Computed values

We ran r²SCAN on ordered Ba0.5Ca0.5Mg (space group P4/mmm) and found that its formation energy is -0.06 eV/atom.